Relaxed structures from a DFT study of CHCHCHCCH adsorbed on Al-terminated NiAl(100)

They can include metastable forms and reference structures, such as a clean host or a free molecule. Learned potentials proposed many of the starting structures, and made any amorphous part.

A slab (Al48C5H4Ni36), relaxed in rev-vdW-DF2 with the first 48 atoms held:
93
Lattice="10.3862 0 0 -3.9947 9.5872 0 0 0 25" pbc="T T F"
Al 1.997 0.4 6
Al 5.992 1.198 6
Al -0.399 1.997 6
Al 3.595 2.796 6
Al 7.59 3.595 6
Al 1.198 4.394 6
Al 5.193 5.193 6
Al -1.198 5.992 6
Al 2.796 6.791 6
Al 6.791 7.59 6
Al 0.399 8.389 6
Al 4.394 9.188 6
Ni 0 0 7.44
Ni 3.995 0.799 7.44
Ni 7.989 1.598 7.44
Ni 1.598 2.397 7.44
Ni 5.593 3.196 7.44
Ni -0.799 3.995 7.44
Ni 3.196 4.794 7.44
Ni 7.19 5.593 7.44
Ni 0.799 6.392 7.44
Ni 4.794 7.19 7.44
Ni -1.598 7.989 7.44
Ni 2.397 8.788 7.44
Al 1.997 0.4 8.881
Al 5.992 1.198 8.881
Al -0.399 1.997 8.881
Al 3.595 2.796 8.881
Al 7.59 3.595 8.881
Al 1.198 4.394 8.881
Al 5.193 5.193 8.881
Al -1.198 5.992 8.881
Al 2.796 6.791 8.881
Al 6.791 7.59 8.881
Al 0.399 8.389 8.881
Al 4.394 9.188 8.881
Ni 0 0 10.321
Ni 3.995 0.799 10.321
Ni 7.989 1.598 10.321
Ni 1.598 2.397 10.321
Ni 5.593 3.196 10.321
Ni -0.799 3.995 10.321
Ni 3.196 4.794 10.321
Ni 7.19 5.593 10.321
Ni 0.799 6.392 10.321
Ni 4.794 7.19 10.321
Ni -1.598 7.989 10.321
Ni 2.397 8.788 10.321
Al 2.013 0.424 11.733
Al 6.768 7.569 11.749
Al 5.97 1.173 11.787
Al -0.422 2.036 11.763
Al 3.576 2.768 11.767
Al 7.596 3.611 11.781
Al 1.196 4.381 11.786
Al 5.211 5.222 11.768
Al -1.181 5.945 11.769
Al 2.811 6.81 11.796
Al 0.46 8.396 11.782
Al 4.348 9.184 11.79
Ni -1.571 7.973 12.988
Ni 10.375 0.022 13.075
Ni 7.946 1.605 13.196
Ni 5.554 3.205 13.15
Ni 3.245 4.772 13.187
Ni 0.798 6.389 13.195
Ni 3.983 0.715 13.341
Ni 1.528 2.381 13.305
Ni 7.269 5.627 13.296
Ni 4.786 7.265 13.347
Ni -0.803 3.994 13.408
Ni 2.421 8.799 13.478
Al 1.944 0.352 14.534
Al -0.457 1.934 14.636
Al 3.585 2.78 14.586
Al 7.509 3.588 14.624
Al 1.256 4.41 14.64
Al 5.225 5.198 14.583
Al 2.781 6.715 14.645
Al 6.83 7.626 14.571
Al 5.968 1.271 14.65
Al -1.149 6.013 14.735
Al 0.318 8.301 14.72
Al 4.492 9.244 14.758
C -2.329 8.301 16.002
C -1.068 7.521 16.1
C 9.363 0.666 16.292
C -2.54 9.504 16.744
C 0.247 0.679 16.922
H 8.644 1.286 16.855
H -0.654 7.438 17.122
H 2.276 0.235 17.406
H 0.362 1.433 17.713

A slab (Al48C5H4Ni36), relaxed in rev-vdW-DF2 with the first 48 atoms held:
93
Lattice="10.3862 0 0 -3.9947 9.5872 0 0 0 25" pbc="T T F"
Al 1.997 0.4 6
Al 5.992 1.198 6
Al -0.399 1.997 6
Al 3.595 2.796 6
Al 7.59 3.595 6
Al 1.198 4.394 6
Al 5.193 5.193 6
Al -1.198 5.992 6
Al 2.796 6.791 6
Al 6.791 7.59 6
Al 0.399 8.389 6
Al 4.394 9.188 6
Ni 0 0 7.44
Ni 3.995 0.799 7.44
Ni 7.989 1.598 7.44
Ni 1.598 2.397 7.44
Ni 5.593 3.196 7.44
Ni -0.799 3.995 7.44
Ni 3.196 4.794 7.44
Ni 7.19 5.593 7.44
Ni 0.799 6.392 7.44
Ni 4.794 7.19 7.44
Ni -1.598 7.989 7.44
Ni 2.397 8.788 7.44
Al 1.997 0.4 8.881
Al 5.992 1.198 8.881
Al -0.399 1.997 8.881
Al 3.595 2.796 8.881
Al 7.59 3.595 8.881
Al 1.198 4.394 8.881
Al 5.193 5.193 8.881
Al -1.198 5.992 8.881
Al 2.796 6.791 8.881
Al 6.791 7.59 8.881
Al 0.399 8.389 8.881
Al 4.394 9.188 8.881
Ni 0 0 10.321
Ni 3.995 0.799 10.321
Ni 7.989 1.598 10.321
Ni 1.598 2.397 10.321
Ni 5.593 3.196 10.321
Ni -0.799 3.995 10.321
Ni 3.196 4.794 10.321
Ni 7.19 5.593 10.321
Ni 0.799 6.392 10.321
Ni 4.794 7.19 10.321
Ni -1.598 7.989 10.321
Ni 2.397 8.788 10.321
Al 1.975 0.379 11.75
Al 3.611 2.82 11.733
Al 6.053 1.206 11.782
Al -0.446 1.994 11.79
Al 7.567 3.57 11.787
Al 1.176 4.432 11.763
Al 5.174 5.165 11.768
Al -1.193 6.008 11.78
Al 2.794 6.778 11.787
Al 6.808 7.619 11.768
Al 0.417 8.341 11.768
Al 4.409 9.206 11.797
Ni 4.024 0.78 12.987
Ni 1.586 2.419 13.076
Ni 7.152 5.603 13.15
Ni -0.843 4.003 13.196
Ni 4.843 7.169 13.19
Ni 2.395 8.786 13.197
Ni -0.008 0.075 13.349
Ni 5.58 3.112 13.342
Ni 3.126 4.775 13.305
Ni -1.521 8.024 13.294
Ni 0.794 6.39 13.408
Ni 8.014 1.61 13.478
Al 3.542 2.746 14.536
Al 2.038 0.436 14.57
Al 1.141 4.331 14.638
Al 5.182 5.176 14.588
Al -1.28 5.986 14.624
Al 2.853 6.805 14.641
Al 6.822 7.595 14.584
Al 4.378 9.112 14.646
Al 5.911 1.112 14.722
Al 7.565 3.669 14.651
Al 0.448 8.41 14.734
Al -0.302 2.054 14.758
C 3.263 1.107 16.003
C 4.526 0.329 16.1
C 0.573 3.062 16.293
C 3.048 2.304 16.753
C 1.842 3.069 16.927
H -0.145 3.686 16.854
H 4.939 0.245 17.121
H 3.865 2.619 17.42
H 1.956 3.822 17.721

A slab (Al48C5H4Ni36), relaxed in rev-vdW-DF2 with the first 48 atoms held:
93
Lattice="10.3862 0 0 -3.9947 9.5872 0 0 0 25" pbc="T T F"
Al 1.997 0.4 6
Al 5.992 1.198 6
Al -0.399 1.997 6
Al 3.595 2.796 6
Al 7.59 3.595 6
Al 1.198 4.394 6
Al 5.193 5.193 6
Al -1.198 5.992 6
Al 2.796 6.791 6
Al 6.791 7.59 6
Al 0.399 8.389 6
Al 4.394 9.188 6
Ni 0 0 7.44
Ni 3.995 0.799 7.44
Ni 7.989 1.598 7.44
Ni 1.598 2.397 7.44
Ni 5.593 3.196 7.44
Ni -0.799 3.995 7.44
Ni 3.196 4.794 7.44
Ni 7.19 5.593 7.44
Ni 0.799 6.392 7.44
Ni 4.794 7.19 7.44
Ni -1.598 7.989 7.44
Ni 2.397 8.788 7.44
Al 1.997 0.4 8.881
Al 5.992 1.198 8.881
Al -0.399 1.997 8.881
Al 3.595 2.796 8.881
Al 7.59 3.595 8.881
Al 1.198 4.394 8.881
Al 5.193 5.193 8.881
Al -1.198 5.992 8.881
Al 2.796 6.791 8.881
Al 6.791 7.59 8.881
Al 0.399 8.389 8.881
Al 4.394 9.188 8.881
Ni 0 0 10.321
Ni 3.995 0.799 10.321
Ni 7.989 1.598 10.321
Ni 1.598 2.397 10.321
Ni 5.593 3.196 10.321
Ni -0.799 3.995 10.321
Ni 3.196 4.794 10.321
Ni 7.19 5.593 10.321
Ni 0.799 6.392 10.321
Ni 4.794 7.19 10.321
Ni -1.598 7.989 10.321
Ni 2.397 8.788 10.321
Al -0.37 1.96 11.734
Al 7.544 3.609 11.734
Al 1.251 4.388 11.742
Al -1.224 6.038 11.741
Al 2.009 0.395 11.828
Al 5.955 1.208 11.767
Al 3.604 2.788 11.824
Al 5.184 5.203 11.828
Al 2.812 6.785 11.779
Al 6.78 7.595 11.824
Al 0.389 8.4 11.778
Al 4.417 9.158 11.767
Ni -0.786 4.013 12.945
Ni 7.981 1.587 13.03
Ni 0.768 6.345 13.133
Ni 2.421 8.824 13.179
Ni 1.539 2.448 13.284
Ni 7.261 5.56 13.283
Ni 10.345 0.004 13.405
Ni 4.084 0.758 13.365
Ni 5.61 3.161 13.405
Ni 3.162 4.802 13.353
Ni 4.721 7.26 13.367
Ni -1.576 7.961 13.351
Al -0.493 2.079 14.545
Al 7.7 3.542 14.542
Al 2.014 0.431 14.634
Al 5.216 5.222 14.633
Al 2.695 6.821 14.623
Al 0.466 8.307 14.622
Al 6.116 1.183 14.735
Al 3.552 2.776 14.652
Al 1.087 4.418 14.684
Al -1.133 5.898 14.684
Al 6.789 7.544 14.652
Al 4.33 9.3 14.738
C -1.275 3.28 16.09
C -0.454 4.511 16.115
C 7.307 0.58 16.339
H 2.764 9.346 16.834
H -0.208 4.881 17.128
C 7.873 1.448 17.339
C 8.649 2.609 17.259
H 8.929 3.05 18.227
H 7.661 1.147 18.373
